{"formula": "solid Hf(C15H39N4Si3)(Me) (C15H39N4Si3 has SMILES C[Si](C)(C)[N-]CCN(CC[N-][Si](C)(C)C)CC[N-][Si](C)(C)C)", "case": "molecular crystal, space group Pbca, 8 formula units per primitive cell, hypothetical packing copied from the Zr analogue", "xc": "rev-vdW-DF2", "d_avg(Hf–N) [Å]": 2.184, "d_avg(Hf–C) [Å]": 2.274, "shortest intermolecular H···H distance [Å]": 2.15, "shortest intermolecular d(C···H) [Å]": 2.77, "shortest intermolecular C···C distance [Å]": 3.54}